Computed values

Formula & Case & Method & Ge-F distance at the transition state (a bond that the reaction forms) [Å] & O-H distance at the transition state (a bond that the reaction forms) [Å] & Ge-H distance at the transition state (a bond that the reaction forms) [Å] & Scissile F–H bond length in the transition structure [Å] & Scissile O–H bond length in the transition structure [Å] & TS bond distance of the Ge–Ge bond cleaved in the reaction [Å] \\
\hline
Ge(100)-(2×1) saturated with coadsorbed OH and H (one of each per dimer, OH in a same-side arrangement along the row) & etch step (*Ge)2(*GeH)Ge(OH) + HF(g) + H2O(g) → (*Ge)(*GeH)GeF(OH) + *GeH + H2O(g) (HF breaking the Ge-Ge back bond, with H2O as the proton's relay), Ge with initial-state bonds to O at 1.80 Å and to Ge at 2.44, 2.45 and 2.52 Å, 2.44 Å bond cleaving, in a 1.28 nm² cell & r²SCAN+rVV10 & 1.84 & 1.00 & 1.85 & 1.52 & 1.20 & 3.48 \\